Calculated properties

Within r²SCAN+rVV10, HfCl4 adsorbed on a full inhibitor layer of aniline (bound by aniline → C6H6N* + ½ H2; 2.0 per nm²) on pristine Co(0001) (1.47 nm² cell) (remark: the inhibitors move aside, over an unknown barrier) is found to have a d_min(Hf_molecule–Co_surface) of 2.81 Å, a shortest Hf–N distance between the molecule and an inhibitor (Hf in the molecule, N in the inhibitor) of 2.13 Å, a height of the precursor Hf atom above the topmost heavy atom of the undisturbed layer of 0.5 Å and a net charge of the adsorbed molecule by Bader charge analysis of -0.34 e.